Simulation summary

HSEsol run on In2TeSe in R3m finished: calculated least direct gap = 0.82 eV, calculated band gap with spin-orbit coupling = 0.73 eV, density = 5.61 g/cm³, energy above competing phases = 19 meV/atom
HSE06 hybrid DFT run on Cs2AgBiCl6 double perovskite in Fm-3m finished: calculated least direct gap = 3.84 eV
HSE06 hybrid DFT run on spinel magnesium cobaltite finished: calculated least direct gap = 4.17 eV
HSE06 hybrid DFT run on Sr3Sc4O9 in R3 finished: calculated least direct gap = 5.13 eV